First-principles data

Within HSE06-D3(BJ) on r2SCAN+rVV10 geometries, a bilayer of SnSSe (S-Sn-Se from the bottom) on GaSe sliding from AbbA BaC to AbbA CbA stacking (stacking listed bottom to top, anions in uppercase, layers strained to a common in-plane lattice constant) (remark: not checked against measurements) is found to have a change in the electrostatic potential offset (upper vacuum plateau minus lower) of 1.6 mV and a switchable P_2D (half the absolute change in vertical dipole per area) of 0.007 pC/m.

Within LDA, a MoSSe homobilayer with atomic sequence Se-Mo-S-S-Mo-Se from the bottom, on the sliding pathway from AbA BcB to AbA CaC (with +4% biaxial strain applied, stacking notation starts at the bottom, capitals mark anions) (remark: not checked against measurements; rough, as the gap is nearly or fully closed) is found to have a change in the electrostatic potential offset (upper vacuum plateau minus lower) of 226.2 mV, a switchable P_2D (half the absolute change in vertical dipole per area) of 1.001 pC/m, a barrier height along the sliding path of 23.54 meV per unit cell, a sliding energy barrier per unit area of 2.483 meV/Å² and an ideal interlayer shear strength of 664 MPa.